DFT results

At the LAK level, Rb<sub>2</sub>TaBr<sub>6</sub> (space group Fm-3m, #225) (remark: doubtful: it includes the strain energy of another functional's geometry) shows a ΔH<sub>f</sub> of -1.65 eV/atom.
According to PBEsol, CsBrF<sub>2</sub> (space group R-3m, #166) (remark: doubtful) has a harmonic mean of the directional hole effective masses of 3.296 m_e.
According to optB88-vdW, SrScNi2Ga2 (space group P-3m1) has a ΔH<sub>f</sub> of -0.57 eV/atom.
According to LDA, BeHgMgS<sub>3</sub> (space group Imm2, #44) has a harmonic mean of the directional hole effective masses of 0.437 m_e.
At the r2SCAN level, Ti<sub>2</sub>IrAl<sub>3</sub> (space group Cmmm, #65) shows a volumetric mass density of 6.742 g/cm³, an average nearest-neighbor distance of 2.736 Å, a lattice constant a of 3.896 Å, a b-axis length of 11.96 Å, a c-axis length of 3.899 Å and an average Ir-site bond length (12 nearest neighbors) of 2.745 Å.
At the MS0 level, Hf<sub>2</sub>Pt<sub>3</sub>Ru<sub>3</sub> (space group Pmmm, #47) shows a density of states N(E) averaged over approximately E<sub>F</sub> ± 0.2 eV of 0.750 states/eV per atom.
At the r2SCAN level, Pb2CdSnS4 (space group P4mm) (+1% biaxial strain in the (001) plane) shows a (001) out-of-plane strain of -0.444 %.
At the LDA level, MnCoNi<sub>6</sub> (space group Pmm2, #25) shows a net spin moment of 1.02 μB/atom.